Calculations on the band of the umbrella of CH3 bonded to C (2 modes per cell) at the reacting site after the step O-HfCl3* + iPrOH → O-HfCl2(OiPr)* + HCl (earlier: HfCl4 binds at O-H and loses Cl as HCl) on (101)-oriented alpha-cristobalite SiO2 with 4.9 Q3 Si-OH surface sites per nm² (in-plane cell area of 1.6 nm²) with r2SCAN+rVV10 (remark: such values missed their lab check in r2SCAN+rVV10; the product may have lower forms) yield a harmonic wavenumber (intensity-weighted mean) of 1386 cm-1.